r2SCAN molecular dynamics run on α-quartz SiO2(0001) (9.7 geminal silanols per nm²) with 6.3 OH per nm² replaced by Cl, one impact of a neutral 25 eV Ar atom, incident along the normal, aimed at a point 0.1 Å from the highest Si atom, on a line that passes 1.97 Å from Cl 2.7 Å above the top and 1.32 Å from H 1.7 Å above the top, slab at 0 K (remark: not checked against measurements; the total energy wasn't well conserved; one trajectory, not a mean) finished: kinetic energy of the reflected Ar = 0.86 eV, share of its energy that the reflected Ar keeps = 3.4 %, kinetic energy of the HCl (loose before the impact) ejected from the front = 1.69 eV, rotational and vibrational kinetic energy of the HCl (loose before the impact) ejected from the front (as it comes clear) = 0.01 eV